crystal; symmetry; theory; result
Y2InB2; Cmmm; r2SCAN meta-GGA; "shortest B–B distance 1.68 angstrom; nearest-neighbour Y–B distance 2.61 angstrom; shortest In–In distance 3.20 angstrom"
BiInAg6; P-6m2; r2SCAN meta-GGA; "interband ε_2 at 3 eV 8.3; interband ε_2 at 5 eV 3.9"
PdPtAgSb; F-43m; r2SCAN meta-GGA; "interband ε_2 at 3 eV 12; interband ε_2 at 5 eV 6.9"
TiPaLi2Se4; P2/m; r2SCAN meta-GGA; "⟨q_Bader⟩(Li) 0.91 e; ⟨q_Bader⟩(Pa) 1.97 e; ⟨q_Bader⟩(Ti) 1.45 e; ⟨q_Bader⟩(Se) -1.31 e"